First-principles data

DFT-PBEsol predicts that Ba2Cd2Au4ZnCu in C222 has a volume of 23.2 Å³ per atom.
DFT-PBEsol gives CaCu₂SiSe₂Te₂ in C2, #5 (remark: doubtful: it relaxed to a cell whose proportions differ from the given one's by over 8%) a directional harmonic mean hole mass ⟨1/mh*⟩⁻¹ of 0.369 mₑ, a Voigt–Reuss–Hill shear modulus of 16.22 GPa, an isotropic Young's modulus in the Voigt–Reuss–Hill (VRH) scheme of 41.86 GPa, a Poisson's ratio (Hill) of 0.290 and a longitudinal sound velocity vl (polycrystalline) of 3.211 km/s.